Computed values

- RhAl [No. 221], V$_\text{Al}$: r²SCAN (remark: this method missed its lab check on diffusion in compounds) activation barrier for hopping 2.20 eV, Q (formation plus migration), stoichiometric crystal at 300 °C 3.05 eV
- the reaction cyclo[C(CH2CH3)CH2CH2CH2CH]* → cyclo[C(CH2CH3)CH2CH2CHCH]* + H* on Si-terminated IrSi(011) (axes b < a < c): r2SCAN+rVV10//rev-vdW-DF2 (remark: not checked against measurements) surface reaction energy ΔE, each adsorbate in its own cell -0.51 eV
- an isolated pair of neutral Ga and I atoms, lowest electronic state found, relative to the separate atoms: scalar-relativistic r2SCAN (remark: not checked against measurements) interaction energy ΔE$_{int}$ at 0.7 Å 784.9 eV, interaction energy ΔE$_{int}$ at 0.8 Å 477.1 eV, interaction energy ΔE$_{int}$ at 0.9 Å 290.7 eV, interaction energy ΔE$_{int}$ at 1 Å 180.1 eV, interaction energy ΔE$_{int}$ at 1.1 Å 114.5 eV, interaction energy ΔE$_{int}$ at 1.2 Å 74.32 eV
- Ti segregated at the fcc Cu Σ5 (310)[001] symmetric tilt GB, substitutional (Cu replaced), solute loading 1.24 atoms per nm²: LDA + Landauer transport (remark: the same calculation in r2SCAN missed its lab check on pure metals' clean boundaries; may not be converged; its magnetic state is unsure) RA_↑ 0.612 fΩ m², spin-resolved specific resistance (spin down) 0.612 fΩ m²
- the aqueous cleavage of the Zr-O bond of ZrF3-OZr(OH)3 (a cluster model of ZrO2) by HF with H3O⁺, 3 further explicit waters, etchant at 1 mol/L, its parts already together, an alternative to the lowest path found, a path on which the metal first binds the new group: ωB97M-V/C-PCM//B3LYP-D4 (remark: this method missed its lab check; the metal has fewer neighbors than in many solids, so may react far more easily than its film; the metal may hold too few waters; ωB97M-V's barriers on metals are below measured ones; forms with a further bridge, which can be much lower, were left out) Gibbs free energy barrier at 25 °C (largest rise from the reactants or any preceding minimum) 66.4 kJ mol⁻¹
- CoSi$_2$ [No. 225], CaF2-type, tensile loading along [111] at a fixed hydrostatic tensile stress of 2 GPa, remaining stresses relaxed, σ and ε referenced to the hydrostatic state: r²SCAN (remark: the structure may change to another form before the highest stress; past the first instability in r2SCAN) lowest vibrational frequency of a small supercell strained 25% in tension (rigid translations removed, imaginary shown as negative) -1.35 THz, lowest vibrational frequency of a small supercell strained 30% in tension (rigid translations removed, imaginary shown as negative) -3.58 THz
- LiF [Fm-3m], cleavage on the (110) plane, with a stepped cut in a cell of 3.99 × 5.64 Å: HSE06 on r2SCAN geometries (remark: not checked against measurements) relaxed cleavage energy (sum over both faces, most stable structure found in r2SCAN) 1.129 J m⁻²
- the aqueous oxidation of the Si-H bond of Si(OH)-H on an edge of a ten-atom cage cut from silicon and capped with H, as on a (100) face (a cluster model of silicon) by H2O2, 3 further explicit waters, etchant at 1 mol/L, multistep oxidation: r2SCAN-D4/SMD//B3LYP-D4 (remark: this method missed its lab check) Gibbs free energy barrier at 25 °C (largest rise from the reactants or any preceding minimum) 67.3 kJ mol⁻¹, log10 of the Eyring rate constant per bond (s⁻¹) at 25 °C and 1 M etchant 1.0
- surface reaction Ta(CH$_3$O)$_2$(NH)(ads) + H(ads) → Ta(CH$_3$O)(NH)(ads) + CH$_3$OH(ads) on N-terminated ε-TaN(10-11): rev-vdW-DF2 (remark: this method puts whole depositions too far uphill) surface reaction energy ΔE, each adsorbate in its own cell 1.97 eV
- the gas-phase reaction Ir(hfac)(CO)2 → Ir(hfac)(CO) + CO, hfac: hexafluoroacetylacetonate: CCSD(T)//PBE0-D3(BJ) (remark: not checked against measurements) enthalpy of reaction at 298 K 285.9 kJ mol⁻¹
- gas-phase reaction Rh(MeCp)(chd) → Rh(cyclo[CH2CHCHCHCHCH]) + cyclo[C(CH3)CHCH2CHCH], chd: 1,3-cyclohexadiene: RPBE//PBE0-D3(BJ) (remark: the same calculation in ωB97M-V missed its lab check on main-group barriers; the saddle lies below the separated products) ΔH‡(298 K), single step 256.2 kJ mol⁻¹
- InP, V$_\text{P}$, charge +2, spin 1/2, about C3v symmetry, nucleus: In with 4 P at 2.55 to 2.59 Å, 3.99 Å from the atom with the most spin, mean of 3 alike: DD-PBE0 on HSE06 geometries (remark: this charge is never the stable one) ∫(ρ↑ − ρ↓) dV over the atom's Voronoi cell 0.004 electrons